{"compound": "monoclinic Hf2Ga2Al3", "space_group": "C2/m, monoclinic", "method": "DFT (r2SCAN)", "field gradient Vzz (Hf) [×10²¹ V/m²]": -15.2, "field gradient's asymmetry (Hf)": 0.39, "quadrupole coupling size (Hf) [MHz]": 1236, "highest NQR line (Hf) [MHz]": 261, "field gradient Vzz (Ga) [×10²¹ V/m²]": 2.57, "field gradient's asymmetry (Ga)": 0.60}